{"formula": "aqueous cleavage of the Si-As bond of SiH2(OH)-AsH2 (a cluster model of arsenic-doped silicon) by water (helped by NH3)", "case": "with 3 extra explicit water molecules and 1 M etchant, via an associative route", "xc": "ωB97M-V/SMD//B3LYP-D4", "remark": "this method missed its lab check", "Gibbs energy barrier at 25 °C (largest rise from the reactants or any minimum reached first) [kJ/mol]": 52.9, "log10 of the Eyring rate per bond in s⁻¹ (25 °C, 1 mol/L of etchant)": 3.5, "log10 of the second-order Eyring rate constant per bond in L mol⁻¹ s⁻¹ (25 °C, dilute limit)": 3.5}